monoclinic CaBiO3 [C2/c, No. 15], point defect V_Bi[0] (site 1 of 2), 40-atom cell by r2SCAN => avg. 1NN radial relaxation around the defect (+ outward, − inward) 0.168 angstrom, maximum host-atom displacement 0.885 angstrom
triclinic Al7As2Sb5 [P1, No. 1], point defect As_Sb[0] (site 2 of 5), 42-atom cell by HSE06 => calculated width of the largest electronic gap close to EF 1.051 eV, calculated energy separation between the highest filled and lowest empty states 1.051 eV
monoclinic SbS2 [C2/m, No. 12] by rVV10 => average volume per atom 24.6 A^3/atom
InSiTe3 [P-31m], Ru substituting for In, 1 in 6 by TASK (remark: doubtful) => net magnetic moment of the simulation cell (spin only) 0.500 μ_B, largest local magnetic moment (spin contribution) 0.329 μ_B